Simulation summary

We ran PBEsol+DMFT on RuPd2Au6 in Immm and found that its max. long-lived d moment (PM state) is 1.508 Bohr magnetons, its largest instantaneous d-shell magnetic moment is 2.002 Bohr magnetons and its effective mass enhancement is 2.240.
When V2MoO8 in Cmm2 (+0.75% uniaxial strain parallel to [100]) is calculated with DD-r2SCANH, the calculated bandgap is 2.2 eV.
When KFe2S2 in I4/mmm is calculated with PBEsol, the density of states within about 0.2 eV of the Fermi energy is 0.362 states/eV per atom.
We ran SevenNet-0 (machine-learned potential) on Ba2Sc2O5 in Pbam (at 6 GPa) and found that its volume per atom is 15 Å³ per atom.
We ran OFR2 on TiPt8 in I4/mmm and found that its density of states within about 0.2 eV of the Fermi energy is 0.929 states/eV per atom.
We ran PET-OMat-S (machine-learned potential) on WCu5 in P-62m (remark: without LO-TO splitting) and found that its maximum zone-center phonon frequency (no LO-TO splitting) is 229 cm^-1.
When Cd3PtGa3Ge2 in P-62m (at 9 GPa) is calculated with CHGNet 0.3.0 (machine-learned potential), the volume per atom is 18 Å³ per atom.
When ordered In0.4Ga0.6Sb in Cm is calculated with PBEsol, the volume per atom is 31 Å³ per atom.